Calculated properties

At the PET-OMat-S (machine-learned potential) level, WZn₂MgN₄ (I4̄2m) shows a wavenumber of the lowest-lying optical phonon at the Brillouin zone centre (negative if imaginary) of 148.8 cm-1.